DFT results

formula & case & theory & remark & result \\
\hline
amorphous HfO₂ with 6.7 OH/nm² & reaction O-H* + HfCpCl3 → O-Hf(C5H5)Cl2* + HCl (HfCpCl3 = trichloro(cyclopentadienyl)hafnium) at a full inhibitor layer of (dimethylamino)trimethylsilane (bound by SiMe3(NMe2) + H* → SiC3H9* + C2H7N; 2.5 per nm²), 10 Pa gas pressure, 1.19 nm² cell & transition-state theory on r²SCAN+rVV10 & not checked against measurements; from a constrained structure, not a true saddle; one patch of a glass that a learned potential made; with estimated vibrations & Arrhenius activation energy of the reaction from the adsorbed state (250 °C) 1.43 eV; log10 of the reaction probability per collision (250 °C) -14.3 \\
W (110), bare & dichlorobis(cyclopentadienyl)hafnium adsorbed on a full inhibitor layer of aniline (bound by aniline → C6H6N* + ½ H2; 2.7 per nm²), less one molecule per cell,, 10 Pa gas pressure, 1.48 nm² cell & transition-state theory on optB88-vdW//r²SCAN+rVV10 & not checked against measurements; with estimated vibrations & log10 of the equilibrium fractional coverage by the intact molecule, ignoring reactions (250 °C) -3.3 \\
Cu (100), bare & reaction [C4H9S]* + MoCl5 → Cl* + [C4H9S]MoCl4 at a full inhibitor layer of butanethiol (bound by BuSH → C4H9S* + ½ H2; 5.9 per nm²), cell footprint 1.01 nm² & r²SCAN+rVV10 & not checked against measurements; other bonds change too & reaction energy (from the separated reactants to the separated products) 0.15 eV \\
dried amorphous SiO₂ surface exposing strained Si sites (free OH density 1.4 nm⁻²) & reaction O-[C3H9Si]* + HfCl4 → O-HfCl3* + [C3H9Si]Cl at a full inhibitor layer of (dimethylamino)trimethylsilane (bound by SiMe3(NMe2) → SiC3H9* + C2H6N*; 0.7 per nm²), 10 Pa gas pressure, 1.45 nm² cell & transition-state theory on r²SCAN+rVV10 & not checked against measurements; one patch of a glass that a learned potential made; the slab has a lower form; with estimated vibrations & log10 of the net rate per site in s⁻¹, ignoring competing reactions (150 °C) -16.6; log10 of the net rate per site in s⁻¹, ignoring competing reactions (250 °C) -13.7; log10 of the net rate per site in s⁻¹, ignoring competing reactions (350 °C) -11.7 \\
H/O/TiN(111) with a full O layer on the next-layer N sites and an H:O ratio of 1:3, H sitting on O & H2O adsorbed on a full inhibitor layer of trimethoxy(propyl)silane (bound by Si(nPr)(OMe)3 + H* → SiC5H13O2* + CH4O; 1.8 per nm²), 10 Pa gas pressure, 1.62 nm² cell & transition-state theory on optB88-vdW//r²SCAN+rVV10 & r2SCAN+rVV10 missed its lab check on layers' densities and losses & log10 of the equilibrium fractional coverage by the intact molecule, ignoring reactions (250 °C) -4.9 \\
Ru (0001), bare & reaction Ru(EtCp)2 → C14H17Ru* + H* (by C-H scission; Ru(EtCp)2 = bis(ethylcyclopentadienyl)ruthenium) at a full inhibitor layer of pinacolborane (bound by HBpin → BC6H12O2* + ½ H2; 2.5 per nm²), cell footprint 1.57 nm² & r²SCAN+rVV10 & - & reacting C-H distance at the transition state 1.58 Å; reacting H-Ru distance at the transition state 1.65 Å; reacting C-Ru distance at the transition state 3.72 Å \\